Computed values

With r²SCAN, we obtain for Co7Ni5 in Pmm2, no. 25 (+1% axial strain in the [001] direction) a theoretical energy band gap of 0.00 eV.

Calculations on Ir7Cd in Fm-3m, no. 225 (in the unit cell of Ir7Ga) with WC (remark: doubtful) yield a density of states N(E) averaged over approximately EF ± 0.2 eV of 0.763 states/eV per atom.

With HSE, we obtain for Cd4ZnHgTe6 in P1, no. 1 a theoretical energy band gap of 1.29 eV.

With GGA-PBEsol, we obtain for PbHfSiO5 in C2/c, no. 15 (+1.5% (100) biaxial strain, out-of-plane dimension fixed) (remark: doubtful) an effective mass of electrons of 1.39 m_0.

With WC, we obtain for ordered Cd0.6Hg0.4Se in Imm2, no. 44 (remark: doubtful: it includes the strain energy of another functional's geometry) a formation enthalpy of -0.42 eV atom⁻¹.

Calculations on Na2Sc2As2O in I4/mmm, no. 139 (+2.4% axial strain in the [001] direction) with optB88-vdW yield a density of states N(E) averaged over approximately EF ± 0.2 eV of 0.100 states/eV per atom.

Calculations on KAlSe2 in I-42d (at 2 GPa) with HSE yield a theoretical direct gap Eg,dir of 3.801 eV.

Calculations on TiSnPtTe6 in Cm, no. 8 with HSE yield a theoretical energy band gap of 0.43 eV.

Calculations on Pb3CdSSe3 in P4mm, no. 99 ((001)-plane biaxial strain: -1%) with r²SCAN yield a V/N of 26.9 Å³/atom.

Calculations on FeNi9Cu2 in P4/mmm, no. 123 (-2.4% axial strain in the [001] direction) with GGA-PBEsol yield a density of states N(E) averaged over approximately EF ± 0.4 eV of 1.180 states/eV per atom, a spin polarization near EF of -49.00 %, a largest local spin magnetic moment μ_spin of 2.710 Bohr magnetons, a strain-induced change in total energy of 2.810 meV atom⁻¹ and a σ_uniaxial (tensile > 0) of -3.451 GPa.

Calculations on TiMnTe8 in P422, no. 89 with MACE-MPA-0 (machine-learned potential) (remark: doubtful: it relaxed to a cell whose proportions differ from the given one's by over 8%) yield a formation enthalpy of -0.25 eV atom⁻¹.

With PET-MAD-S 1.6 (machine-learned potential), we obtain for ZnScAlSe2Te2 in C2, no. 5 a bulk modulus of 32 GPa.

With HSE, we obtain for CoNi2Pd3 in R32, no. 155 a V/N of 13.9 Å³/atom.

Calculations on GdAu2Mg in Fm-3m with r²SCAN yield a V/N of 21.0 Å³/atom.

Calculations on Sr3Sb2P in P-62m, no. 189 with HSE yield a lattice parameter a of 8.577 Å, a c-axis lattice parameter of 6.455 Å, a mass density of 4.340 g/cm^3, a mean nearest-neighbour distance of 2.936 Å, a shortest P–neighbor distance in the first coordination shell of 2.314 Å and a longest P–X distance (X = first-shell neighbor) of 2.314 Å.

Calculations on PdCuAsO in P4/nmm, no. 129 ((001)-plane biaxial strain: +0.75%) with SevenNet-l3i5 (machine-learned potential) yield a strain-induced change in total energy of 1.167 meV atom⁻¹ and an average of the two in-plane principal stresses (tension taken as positive) of 1.441 GPa.